Simulation summary

| crystal | case | functional | min. d(Cl–Ti), adsorbate Cl to surface Ti [Å] | min. d(B–C), adsorbate B to surface C [Å] | largest change in d(B–Cl) from the free to the adsorbed molecule [Å] |
|---|---|---|---|---|---|
| BCl3 on clean TiC(100) | molecular adsorbate, areal density 0.82 nm⁻² | r2SCAN+rVV10 | 2.47 | 1.60 | 0.226 |